Calculated properties

Compound & Space group & System & Method & Remark & Net moment [μB per atom] \\
\hline
AgNiF$_{4}$ & Cmmm, no. 65 & - & vdW-DF-C09 & - & 0.20 \\
CoAlNb & P6$_{3}$/mmc, no. 194 & on the lattice of NbRuCo & HSE12 & doubtful: the cells may be in different spin or electronic states, so their differences needn't come from the stated change & 0.53 \\